Computed values

an isolated pair of neutral Ca and Mn atoms, lowest electronic state found, relative to the separate atoms by scalar-relativistic MP2 (remark: not checked against measurements) => interaction energy ΔE_int at 0.6 Å 534.1 eV, interaction energy ΔE_int at 0.7 Å 289.3 eV, interaction energy ΔE_int at 0.8 Å 166.5 eV, interaction energy ΔE_int at 0.9 Å 102.5 eV, interaction energy ΔE_int at 1 Å 64.37 eV, interaction energy ΔE_int at 1.1 Å 39.94 eV
gaseous Cu(Me-amd)2, Me-amd: N,N'-dimethylacetamidinato by PBE0-D3(BJ) => dipole moment 0.01 D, E(HOMO) -5.24 eV, calculated HOMO-LUMO separation 4.14 eV, E_ZPE 684.3 kJ/mol, S°_298 594 J/(mol K), wavenumber of the strongest IR-active mode in the harmonic approximation 1620 cm^-1
GaN, nearest-neighbor H(i)–Sc(Ga) pair, overall spin moment 1 μB when the defect charge is 0, 0 μB when it is -1 by DD-r2SCAN (remark: one charge is never the lowest (negative U); the pair isn't bound at some charges; from an extrapolated curve; such barriers missed their lab check, and real ones can be far lower) => classical activation energy for hole capture at charge -1, from the CC diagram 0.62 eV
Si, Ti(i), overall spin moment 3 μB when the defect charge is +1, 2 μB when it is 0 by HISS (remark: this level is far from its measurements; this method missed its lab check) => (+/0) donor level above the valence band 1.40 eV, (+/0) donor level below the conduction band 0.02 eV; vs observed: Si (Fd-3m): defect level above the valence band = 0.89 eV (for Ti, donor (0/+), interstitial), defect level below the conduction band = 0.26 eV (for Ti, donor, 0/+, interstitial)
SiCl2F* -> SiClF* + Cl* on IrSi(011) with Si termination, in the b < a < c setting by rev-vdW-DF2 => Si–Cl distance in the transition state, breaking bond 2.43 Å, rigid-slab imaginary frequency at the first-order saddle point, given as a positive number 44 cm^-1, net charge on the adsorbate at the saddle point (Bader partitioning) 0.04 e, zero-point energy correction to the forward activation energy -0.01 eV
tmeda adsorbed on Al/Co-terminated CoAl(110), tmeda: tetramethylethylenediamine by r2SCAN+rVV10//rev-vdW-DF2 (remark: the same calculation in rev-vdW-DF2 missed its lab check; the slab's lower magnetic state isn't used) => adsorption energy, with more negative values meaning stronger binding -1.40 eV, ΔE_form with CH4, NH3 and H2 gases as the energy reference 5.08 eV
t-Hf0.5Zr0.5O2:Lu (P42/nmc) with 6.25% Lu on the cation sublattice and 1.56% charge-compensating V_O on the O sublattice, fully relaxed, single Hf15Zr15Lu2O63 SQS by GGA-PBEsol (remark: the same calculation in r2SCAN+rVV10 missed its lab check) => energy relative to the polar orthorhombic Pca2_1 phase 23.3 meV per formula unit
Ta(110) + 3.3 Cl nm⁻² (terrace), etch step *TaCl3 + *Cl → TaCl4(g) (the Ta is an adatom, and takes Cl from the terrace), periodic surface cell, 1.23 nm² in area by RPBE//r2SCAN+rVV10 (remark: not checked against measurements) => ΔE_rxn with the product adsorbed in its lowest-energy form found 0.19 eV
β-Si3N4 (space group P63/m), Ge on N's site, on the N site with 3 Si neighbours at a mean 1.73 Å, net spin 0 μB at charge +3 and 1 μB at charge +2, in a metastable form at charge +3 by HSE (remark: a lower electronic state was found; one charge is never the lowest (negative U); such energies were too low in their lab check) => photon energy of vertical emission on electron capture at charge +3, if radiative 3.77 eV, vertical optical transition energy for hole ionization at q = +3 2.00 eV
gas-phase dissociative electron attachment e⁻ + FeCpMe(CO) → FeCp(CO)⁻ + CH3 by PBE0-D3(BJ)//ωB97X-D3(BJ) (remark: not checked against measurements) => thermodynamic threshold (T = 0 K) 1.16 eV
fluorinated ZrO2(001) (monoclinic), 7.5 bridging F nm⁻², after adsorption of 7.5 HF nm⁻², periodic surface cell, 1.07 nm² in area by r2SCAN+rVV10 (remark: a rebuilt layer, which a real surface needn't reach) => mean Bader charge per added fluorine atom bonded to 1 Zr -0.74 e, average F-Zr distance for added F with 1 bonded Zr neighbors 1.996 Å
polar orthorhombic (Pca21) ZrO2 with Ti on 18.8% of the cation sites, stress-free, one quasi-random Zr26Ti6O64 cell, uniform polarization reversal with oxygen crossing the cation planes, through Pbcm by r²SCAN (remark: the same calculation in r2SCAN+rVV10 missed its lab check; real films switch at far lower fields) => intrinsic switching field from the maximum slope of the energy path, forward 11.3 MV/cm, E_c (intrinsic, max. path slope, backward) 11.6 MV/cm
gas-phase dissociative ionization e⁻ + SiH2(NsBu2) → SiH(NsBu2)⁺ + H + 2 e⁻ by B2GP-PLYP-D3(BJ)//ωB97X-D3(BJ) (remark: not checked against measurements) => thermodynamic threshold (T = 0 K) 9.64 eV
a-InGaZnO4 at a low density of 5.24 g/cm³, O atom (bonded to 2 Ga and 2 Zn; 3.98 Å from the defect) at interstitial H (charge -1; as a hydroxyl; nearest metals In at 2.4 Å, In at 2.5 Å, Zn at 2.6 Å, Zn at 2.8 Å and Ga at 3.1 Å) by LAK on r2SCAN geometries (remark: such values missed their lab check; a learned potential made the glass; metals trap two of the electrons, and in HSE06 such forms are almost never as stable as charge +1; includes a lasting rearrangement of the glass) => ¹⁷O quadrupolar coupling constant C_Q 2.48 MHz
loss of one H atom from adsorbed CH2OH to the surface, forming HCHO* and H*, on Al-terminated Al3Ta(110) by r2SCAN+rVV10//rev-vdW-DF2 (remark: the same calculation in rev-vdW-DF2 missed its lab check) => activation barrier relative to the adsorbed reactant 0.68 eV
tetragonal GeO2, N(O), charge 0, spin 1/2, about C2v symmetry, nucleus: O with 3 Ge at 1.87 to 1.91 Å, 2.69 Å from the atom with the most spin, mean of 4 alike by HSE => ¹⁷O isotropic hyperfine coupling constant -1.71 MHz, ¹⁷O dipolar hyperfine coupling T (A∥ = a_iso + 2T) -2.35 MHz, ¹⁷O quadrupole coupling constant 7.84 MHz, quadrupole asymmetry parameter 0.11, Voronoi spin population of the atom 0.010 electrons, atomic p spin population ρ_p (PAW sphere) 0.009 electrons
hcp Pb (space group P63/mmc, no. 194) by GGA-PBEsol (remark: not checked against measurements; the lattice has imaginary phonons at 295 K in one or more functionals) => squared Drude plasma frequency (ħω_p)² along a 76.5 eV², squared Drude plasma frequency (ħω_p)² along c 85.7 eV²
initially bare wurtzite ZnO(10-10) after substituting 2 Cl for each of 4.5 O per nm², periodic surface cell, 1.34 nm² in area by r2SCAN+rVV10 (remark: a rebuilt layer, which a real surface needn't reach; from a provisional projection) => avg. ICOHP (Zn–O back bonds, intact), before modification, surface Zn binding 1 added Cl -2.19 eV, back-bond strength as mean ICOHP after modification, intact Zn–O bonds of surface Zn bonded to 1 added Cl -2.10 eV
WSi2 (space group I4/mmm), P on Si's site at the stacking fault on (110), with a shift of 1/4[1-11] by PBEsol on r2SCAN geometries (remark: not checked against measurements) => segregation energy at the site closest to the fault plane (negative = bound) 0.200 eV, segregation energy at the lowest-energy site near the fault (negative = bound) 0.038 eV
one HCl molecule on free-standing monolayer h-BN with a ten-atom hole (two fused rings) whose 8 rim atoms each carry one H, the relaxed defect's two sides differ, and one is called the upper, in its physisorption well on the way out below by r2SCAN+rVV10 => minimum Cl(molecule)–H(membrane) separation 2.76 Å, Cl-H bond length in the molecule 1.289 Å, max. atomic displacement (sheet) 0.53 Å, total spin magnetic moment 0.00 μ_B
Ir(111) with adsorbed BH3 by r2SCAN+rVV10//rev-vdW-DF2 (remark: the same calculation in rev-vdW-DF2 missed its lab check) => adsorption energy, with more negative values meaning stronger binding -3.21 eV
tausonite (SrTiO3), F(O) by r2SCAN with HSE06 band edges (remark: a further charge may be stable; this method missed its lab check) => most positive thermodynamically stable charge state 1 e, lowest value of q among the stable charge states 0.00 e
neutral C atom interacting with a neutral Lu atom in vacuum, lowest-energy state found, zero impact parameter, as a function of c.m. collision energy by scalar-relativistic MP2 (remark: not checked against measurements; less sure, as one determinant describes the pair poorly) => internuclear separation at closest approach for E = 3 eV 1.379 Å, internuclear separation at closest approach for E = 10 eV 1.228 Å
the gas-phase reaction Nb(NMe2)5 + SiH4 → NbH(NMe2)4 + SiH3(NMe2) by ωB97M-V//PBE0-D3(BJ) (remark: not checked against measurements) => reaction enthalpy at 298 K 14.5 kJ/mol, Gibbs free energy of reaction at 298 K and 1 bar -6 kJ/mol, Gibbs free energy of reaction at 500 K and 1 bar -19 kJ/mol, Gibbs free energy of reaction at 700 K and 1 bar -31 kJ/mol